| Formula | Symmetry | System | Method | Remark | Average electron effective mass [m_0] |
|---|---|---|---|---|---|
| scheelite-type NaO₄I | - | (001) plane strained biaxially by +3% | optB88-vdW | - | 0.54 |
| ZnSnO2 | P4mm | - | DFT (r2SCAN) | doubtful | 0.32 |
| HfSi3O8 | Fmm2 | - | DFT-PBEsol | - | 0.66 |
| GeSiO4 | P63 | at 3 GPa | DFT (r2SCAN) | - | 0.53 |
| CdZn5O6 | Cm | +2% uniaxial strain along [100], other dimensions held | DFT-PBE | - | 0.09 |
| ice VIII (H₂O) | I4₁/amd | +5.4% shear deformation between [110] and [001] | PBE+D3(BJ) | - | 0.46 |
| ordered Mg₀.₇₅Cd₀.₂₅O | P2/m | - | DFT (LDA) | - | 0.25 |
| 1T-SnSSe | - | (0001) plane strained biaxially by +0.75% | MS2 | - | 0.34 |
| GeTiO3 | Pm-3m | - | DFT-PBE | doubtful | 0.28 |
| AsCl₅ | P2₁/c | - | optB88-vdW | - | 1.23 |
| KCuAgI3 | Pmm2 | - | PW91 | - | 0.21 |
| Na₃LiAl₄O₈ | C2 | keeping the LiCu₃Al₄O₈ lattice | DFT-PBEsol | - | 0.44 |